Calculated properties

[PBEsol] Zr5Ge3 in P63/mcm, point defect Ta_{Zr} (15-fold site), Ta doping level: 5%: density of states within about 0.4 eV of the Fermi energy = 0.571 states/eV per atom
[PBEsol] Y2Cu7Al in P-4m2, Ag substituting for Cu (site 2 of 5), 1 in 28: substitution energy E_sub = 0.08 eV
[PBEsol] Zr4NiGa in I422, point defect Zn_{Ni}, 1 out of 4: lattice parameter along the a axis = 6.714 angstrom, lattice parameter c = 5.021 angstrom, ⟨d⟩ from the doped site to its 10 NNs = 2.798 angstrom, per-atom volume change ΔV/V_0 = 1.107 %
[r²SCAN+rVV10] Hf3Au5 in P4/mmm, (110) face, t_film = 12.4 Å (remark: doubtful: it includes the strain energy of another functional's geometry): surface energy = 1.65 J/m²
[r2SCAN] SrAl2Te4 in Cccm, neutral point defect v_{Te} (site 2 of 2), 28 atoms per supercell: mean radial shift ⟨Δr⟩ of the defect's first neighbours (negative if inward) = -0.165 angstrom, greatest distance moved by any host atom = 0.337 angstrom
[HSE06] Ru3CoAl4 in P4/mmm, neutral point defect v_{Ru} (8-fold site), 32-atom cell, μ_i = μ_i(pure element) (remark: doubtful: it includes the strain energy of another functional's geometry): E_f = 1.47 eV
[HSE06] U2Ni3Al in P63/mmc (remark: doubtful: it includes the strain energy of another functional's geometry): enthalpy of formation = -0.41 eV/atom
[vdW-DF-cx] Cs3Na5Te8 in Cm (remark: doubtful: it includes the strain energy of another functional's geometry): enthalpy of formation = -0.81 eV/atom
[r2SCAN] NbVW2Si2C6 in Cm: mean separation ⟨d⟩ between niobium and its 4 closest neighbors = 2.071 angstrom, mean separation ⟨d⟩ between vanadium and its 4 closest neighbors = 1.940 angstrom
[r2SCAN] TaPbSeS in C2/m: enthalpy of formation = -0.90 eV/atom
[r²SCAN+D3(BJ)-ATM] cesium tetrabromothallate in P212121, point defect Se_{Br} (site 1 of 4), Se doping level: 3.12%: cell spin magnetic moment = 1 μ_B, largest atomic spin magnetic moment = 0.586 μ_B
[r2SCAN] Ti2Ni3Si4 in Cmce: cell volume per atom = 12.4 Å^3/atom